First-principles data

Ba5Ca (Amm2), (010) surface, 4.3 Å film; PBEsol (remark: doubtful: the cells may differ in a second way, such as a distortion that only some of them made, so their differences needn't come from the stated change); electronic density of states near the Fermi level (within about 0.2 eV): 2.081 states/eV per atom
ScTi2PtN(100) surface (I4/mcm, no. 140), 11.4 Å film; optB88-vdW; electronic density of states near the Fermi level (within about 0.2 eV): 0.649 states/eV per atom
ScIrCoGa(110) surface (F-43m, no. 216), 10.7 Å film; HSE06; electronic density of states near the Fermi level (within about 0.2 eV): 0.342 states/eV per atom; maximum local spin moment: 1.806 μ_B
TiNi4Al5 (P4/mmm, no. 123); PBEsol; electronic density of states near the Fermi level (within about 0.2 eV): 0.492 states/eV per atom
LaScPd2(110) surface (P4/mmm, no. 123), 9.5 Å film; r²SCAN; electronic density of states near the Fermi level (within about 0.2 eV): 0.716 states/eV per atom
Hf2ZrRhAu2Al3(010) surface (Amm2, no. 38), 11.6 Å film; PBEsol; electronic density of states near the Fermi level (within about 0.2 eV): 0.590 states/eV per atom
Co2Al5(11-20) surface (R-3m, no. 166), 6.9 Å film; r²SCAN; electronic density of states near the Fermi level (within about 0.2 eV): 0.511 states/eV per atom; spin polarisation near the Fermi level: -23.59 %; maximum local spin moment: 1.544 μ_B
Mg2Ge (P-62m, no. 189); HSE12; electronic density of states near the Fermi level (within about 0.2 eV): 0.134 states/eV per atom
orthorhombic RuB2(100) surface, 10.0 Å film; GAM; electronic density of states near the Fermi level (within about 0.2 eV): 0.281 states/eV per atom
La4HfAs5(100) surface (I4, no. 79), 14.1 Å film; PBEsol; electronic density of states near the Fermi level (within about 0.2 eV): 0.254 states/eV per atom
La3Zn2 (I4/mmm, no. 139); r²SCAN; electronic density of states near the Fermi level (within about 0.2 eV): 0.979 states/eV per atom
Co3B(100) surface (Pnma, no. 62), 7.6 Å film; PBEsol; electronic density of states near the Fermi level (within about 0.2 eV): 0.978 states/eV per atom; spin polarisation near the Fermi level: -63.79 %; maximum local spin moment: 1.604 μ_B
La4RuZn2 (C2/m, no. 12); HSEsol; electronic density of states near the Fermi level (within about 0.2 eV): 0.668 states/eV per atom
Nb2RhCo(110) surface (P4/mmm, no. 123), 5.9 Å film; HSE06; electronic density of states near the Fermi level (within about 0.2 eV): 0.860 states/eV per atom
ZrTa2C3 (I4/mmm), (001) surface, 13.5 Å film; r2SCAN+rVV10; electronic density of states near the Fermi level (within about 0.2 eV): 0.331 states/eV per atom
Ag3Cu2(110) surface (P4mm, no. 99), 8.1 Å film; PBEsol (remark: doubtful); electronic density of states near the Fermi level (within about 0.2 eV): 0.330 states/eV per atom
B2 VRu(110) surface (Pm-3m, no. 221), 12.6 Å film; WC; electronic density of states near the Fermi level (within about 0.2 eV): 1.349 states/eV per atom
Sr3YZn4(110) surface (P4/mmm, no. 123), 7.9 Å film; HISS (remark: doubtful); electronic density of states near the Fermi level (within about 0.2 eV): 0.765 states/eV per atom
CoSn4(100) surface (P4/nbm, no. 125), 6.2 Å film; HSE06; electronic density of states near the Fermi level (within about 0.2 eV): 0.231 states/eV per atom; spin polarisation near the Fermi level: -21.03 %; maximum local spin moment: 1.583 μ_B
ZrAg5(110) surface (P4/mmm, no. 123), 6.2 Å film; HSE06; electronic density of states near the Fermi level (within about 0.2 eV): 0.383 states/eV per atom
Rh2In5(001) surface (C2/m, no. 12), 14.3 Å film; LDA; electronic density of states near the Fermi level (within about 0.2 eV): 0.461 states/eV per atom
Ta4Co5 (I4/mmm, no. 139); MVS; electronic density of states near the Fermi level (within about 0.2 eV): 0.936 states/eV per atom
Mo2VSe5Te (Cm, no. 8); rVV10; electronic density of states near the Fermi level (within about 0.2 eV): 0.342 states/eV per atom; spin polarisation near the Fermi level: -8.87 %; maximum local spin moment: 0.565 μ_B
Zr3Pt3ZnAl2 (Amm2, no. 38); r²SCAN; electronic density of states near the Fermi level (within about 0.2 eV): 0.463 states/eV per atom